Computed values

- Ta2VB2 in P4/mbm, (201) surface: DFT (r2SCAN) surface energy γ 3.44 J/m^2
- Zn2SnSiAs4 in I-42m, temperature: 900, bands: hse06, carriers: electrons, doping: 19: phonons at Γ and the response to a field (r2SCAN+rVV10) DC dielectric constant specified in the AMSET settings 14.6, effective PO phonon energy ħω_PO 30 meV
- Na3SnCl7 (sodium tin chloride) in Cm: r2SCAN+rVV10 formation energy per atom -1.68 eV/atom
- LiTlS2 (lithium thallium sulfide) in I-42d: r2SCAN+rVV10 ρ 4.91 g cm⁻³, ΔE vs. competing phases -18 meV atom⁻¹, crystal binding energy relative to isolated atoms 3.28 eV/atom
- CaBeSi in P-6m2: r2SCAN+rVV10 atomic volume 18.9 A^3/atom
- AuSbTe in C2/c, temperature: 600, bands: hse06, doping: 19: r2SCAN's bands fitted to HSE06's (with spin-orbit coupling) bandgap of the input band structure (HSE06 with spin-orbit coupling, negative if the bands overlap) 0.41 eV
- beta-GeTe, (1 0 0) surface: DFT (r2SCAN) surface energy γ 0.20 J/m^2
- TaRe2B (tantalum rhenium boride) in Cmcm: DFT (r2SCAN) modulus of elasticity in shear 191 GPa, Young's modulus (Y) 483 GPa
- intermetallic ZrPtSn in F-43m, temperature: 300: Boltzmann equation in r2SCAN average κ_L (r2SCAN, 300 K) 16.7 W/m-K, lattice thermal conductivity along the least conductive direction at 300 K (BTE, r2SCAN) 16.74 W/m-K, ratio of κ_L in the most conductive direction to that in the least conductive at 300 K (Boltzmann transport, r²SCAN) 1.00, mean relative phonon linewidth at 300 K (BTE, r2SCAN) 0.35 %, wave-like tunneling fraction of the lattice thermal conductivity at 300 K from the Boltzmann transport equation with r2SCAN 0.39 %
- LiNbO2 (lithium niobium oxide) in P6_3/mmc: DFT (r2SCAN) high-frequency dielectric constant ε_∞ (r2SCAN) 8.26
- Ti4Ge3SiO16 in P-42m: hybrid DFT (HSE06) calculated E_gap 3.86 eV
- W13Mo12Se24S26 in P-6, gap: HSE06, wavelength: 589, thickness: 500: r2SCAN with independent particles and HSE06's gap, at long wavelengths index of refraction n(λ → ∞) at the independent-particle level 3.42, long-wavelength birefringence in the independent-particle approximation 0.654
- YAuTe2 (yttrium gold telluride) in P-42_1m, temperature: 600, bands: hse06, carriers: holes, doping: 19: strained cells' levels (r2SCAN, without spin-orbit coupling) deformation potential constant for holes 1.7 eV
- intermetallic TaWReBe in F-43m: DFT (r2SCAN) atomic volume 14.6 A^3/atom
- Ag3Sn2Ge3As6 in I-43m: DFT (r2SCAN) modulus of elasticity in shear 31 GPa, Young's modulus (Y) 78 GPa
- SrGa2O4 (strontium gallium oxide) in Pnma: DFT (r2SCAN) ρ 6.26 g cm⁻³, ΔE vs. competing phases 95 meV atom⁻¹, crystal binding energy relative to isolated atoms 5.02 eV/atom